With RPBE, we obtain for a pair of C11b MoSi2(110) leads with 7.1 × 10¹⁴ atoms cm⁻² of S between them (listed from the bottom up, close-packed rows parallel) (remark: the same calculation in r2SCAN missed its lab check; an idealized interface; a small or negative work is unsure) a work of separation (at the weakest cut) of 0.09 J/m².